Computed values

Crystal, Case, Theory, Remark, Potential energy (relative to the slab at rest and the projectile far away) [eV]
F-terminated Si(100)-(2×1) (one F per dimer atom), "one impact of a neutral 50 eV Ar atom, normal incidence aimed 1.28 Å from F and 1.26 Å from Si, the first 1.5 Å above the top and the second at the top, slab at 0 K, at F_max on the projectile", PBEsol on r2SCAN geometries, "not checked against measurements; one trajectory, not a mean", 18.30
"α-cristobalite SiO2(101) with 4.9 single silanols per nm², after adding 2.5 HF per nm²", "one impact of a neutral 50 eV Ar atom, incident along the normal, aimed at a point 0.1 Å from the highest Si atom, on a line that passes 0.65 Å from F 0.4 Å above the top and 0.10 Å from Si 1.1 Å below the top, slab at 0 K, at the moment of the greatest force on the projectile", RPBE on r2SCAN geometries, "not checked against measurements; one trajectory, not a mean", 15.31